- LaMg3Rh(001) surface (space group #11), Mg-terminated, with 2 Mg beneath: r²SCAN work function Φ 3.66 eV
- Ni4B3 (space group C2/c), (001) surface, ending in Ni over B: r²SCAN work function Φ 5.00 eV
- Mo5B2P(001) surface (space group #140), P-terminated, with 2 Mo beneath: r²SCAN work function Φ 4.71 eV
- CsCl-type PbSe(110) surface, PbSe-terminated, with PbSe beneath: r²SCAN+rVV10 work function Φ 4.57 eV
- Sr5Pd2In(001) surface (space group #140), terminated by 2 Sr, with SrPd2 beneath: r²SCAN work function Φ 2.68 eV
- SrPt2Sb2(100) surface (space group #129), SrPt2Sb2-terminated, with SrPt2Sb2 beneath: r²SCAN work function Φ 3.98 eV
- Mg3Mo2Al18(111) surface (space group #227), terminated by 3 Al, with 3 Al and 6 Al beneath: r²SCAN work function Φ 4.44 eV
- Li3Al2(0001) surface (space group #166), terminated by a half layer of Li, with Li and Al beneath: r²SCAN work function Φ 2.81 eV
- ScCuSi(0001) surface (space group #189), Cu3Si2-terminated, with Sc3Si beneath: r²SCAN work function Φ 4.92 eV
- ThNiSn(100) surface (space group #216), terminated by a half layer of Ni, with ThSn beneath: r²SCAN work function Φ 3.62 eV
- ErCd3(001) surface (space group #63), ErCd3-terminated, with ErCd3 beneath: r²SCAN work function Φ 3.88 eV
- RuIrO4(100) surface (space group #65), O-terminated, with RuIrO2 beneath: r²SCAN work function Φ 5.98 eV
- Ca3BiO6 (space group R-3), (11-23) surface, ending in O over O, O, O and Ca2O2: r²SCAN work function Φ 4.72 eV
- Zr3O(10-10) surface (space group #167), Zr3O-terminated, with Zr3O beneath: r²SCAN work function Φ 3.08 eV
- Zr2Ga3(010) surface (space group #43), terminated by a half layer of Ga, with Zr beneath: r²SCAN work function Φ 3.87 eV
- HfZrZn6 (space group P-6m2), (10-10) surface, ending in 2 Zn over Zn and Hf: r²SCAN work function Φ 4.39 eV